DFT results

* HfTaCN [No. 156]: r2SCAN calculated density 13.45 g/cm3, average distance from each atom to its closest neighbor 2.245 angstrom, unit cell dimension a 3.106 angstrom, cell length c 11.39 angstrom, average Ta-site bond length (6 nearest neighbors) 2.259 angstrom
* Sc5In3 [I4/mmm]: PBEsol calculated density 5.374 g/cm3, average distance from each atom to its closest neighbor 3.084 angstrom, unit cell dimension a 4.452 angstrom, cell length c 17.75 angstrom, minimum In–neighbor distance d$_{min}$ 3.063 angstrom
* hafnium zirconium sulfide (HfZrS$_{2}$) [No. 51]: r2SCAN calculated density 8.024 g/cm3, average distance from each atom to its closest neighbor 2.613 angstrom, unit cell dimension a 7.049 angstrom, cell parameter along the b axis 3.356 angstrom, cell length c 5.841 angstrom, average Hf-site bond length (6 nearest neighbors) 2.610 angstrom
* potassium uranium copper telluride (KUCuTe$_{3}$) [No. 63]: PBEsol calculated density 6.563 g/cm3, average distance from each atom to its closest neighbor 2.818 angstrom, unit cell dimension a 4.229 angstrom, cell parameter along the b axis 15.58 angstrom, cell length c 11.12 angstrom, average first-shell bond length around the Te site 2.613 angstrom
* intermetallic FePt$_{3}$ [No. 139]: PBEsol (remark: not the ground state) calculated density 18.57 g/cm3, average distance from each atom to its closest neighbor 2.717 angstrom, unit cell dimension a 3.885 angstrom, cell length c 7.597 angstrom, average Pt-site bond length (12 nearest neighbors) 2.727 angstrom; vs experimental value: FePt3 (isoferroplatinum, Pm-3m): density = 18.42 g/cm³ (calculated from X-ray cell)
* potassium lutetium telluride (KLuTe$_{4}$) [No. 125]: PBEsol calculated density 6.213 g/cm3, average distance from each atom to its closest neighbor 3.003 angstrom, unit cell dimension a 6.676 angstrom, cell length c 8.688 angstrom, average Lu-site bond length (8 nearest neighbors) 3.105 angstrom
* BaSrCrSnO$_{6}$ [No. 216], (001)-plane biaxial strain: -3%: r2SCAN calculated density 6.636 g/cm3, average distance from each atom to its closest neighbor 2.085 angstrom, minimum first-shell coordination distance d$_{min}$ of Sn 2.010 angstrom, maximum distance from Sn to its first-shell neighbors 2.077 angstrom, perpendicular strain ε$_{⊥}$ along the (001) normal 2.800 %
* Zn3Lu4Ga [P4/mmm]: r2SCAN calculated density 9.620 g/cm3, average distance from each atom to its closest neighbor 2.999 angstrom, unit cell dimension a 3.466 angstrom, cell length c 13.88 angstrom, average first-shell bond length around the Zn site 3.154 angstrom